{"compound": "zinc-blende Si0.5Ge0.5", "system": "Hg_Si center, an ordered alloy, charge 0, spin 1, about C3v symmetry, nucleus: Ge with 3 Si at 2.36 to 2.39 Å and 1 Hg at 2.59 Å, with the most spin, mean of 3 alike", "method": "HSE06", "remark": "the ground state is unsure; the isotropic part lacks core polarization", "germanium-73 hyperfine tensor eigenvalue closest to zero [MHz]": -6.02, "intermediate-magnitude principal value of the ⁷³Ge hyperfine tensor [MHz]": -6.56, "⁷³Ge A-tensor eigenvalue of largest magnitude [MHz]": -25.9}
{"compound": "Ge (germanium)", "system": "Ga_Ge–S_Ge, at the measured lattice, charge 0, spin 1/2, about C3v symmetry, nucleus: Ge with 4 Ge at 2.45 to 2.46 Å, 2.45 Å from the atom with the most spin, mean of 6 alike", "method": "HSE06", "remark": "the cell is far too small for this state; sensitive to the k-mesh; the isotropic part lacks core polarization", "germanium-73 hyperfine tensor eigenvalue closest to zero [MHz]": -6.42, "intermediate-magnitude principal value of the ⁷³Ge hyperfine tensor [MHz]": -6.93, "⁷³Ge A-tensor eigenvalue of largest magnitude [MHz]": -8.01}
{"compound": "rutile germania", "space_group": "P4_2/mnm", "system": "Ag_Ge center, charge 0, spin 1/2, about D2h symmetry, nucleus: Ge with 6 O at 1.86 to 1.92 Å, 2.92 Å from the atom with the most spin, mean of 2 alike", "method": "HSE06", "remark": "the isotropic part lacks core polarization", "germanium-73 hyperfine tensor eigenvalue closest to zero [MHz]": 2.06, "intermediate-magnitude principal value of the ⁷³Ge hyperfine tensor [MHz]": 2.23, "⁷³Ge A-tensor eigenvalue of largest magnitude [MHz]": 2.23}